DFT results

With HSE06 on r²SCAN geometries, we obtain for a Ga atom (bonded to 4 O; 3.74 Å from the defect) at an O vacancy holding two H (charge 0; as two H on metals; the missing O was bonded to 3 In and 1 Zn; nearest metals In at 1.8 Å, Zn at 2.0 Å, In at 2.2 Å, In at 2.6 Å and Ga at 3.5 Å) in am-InGaZnO4 (remark: such values missed their lab check; a learned potential made the glass; includes a lasting rearrangement of the glass) a ⁷¹Ga C_Q of -26.5 MHz. Calculations on a Ga atom (bonded to 4 O; 2.90 Å from the defect) at interstitial H (charge +1; as a hydroxyl; nearest metals In at 2.6 Å, In at 2.7 Å, In at 2.7 Å, Ga at 2.9 Å and In at 3.0 Å) in amorphous 10:1:1 indium-gallium-zinc oxide with HSE06 on r²SCAN geometries (remark: such values missed their lab check; a learned potential made the glass; the sign means little, as η is near 1) yield a ⁷¹Ga C_Q of 15.3 MHz.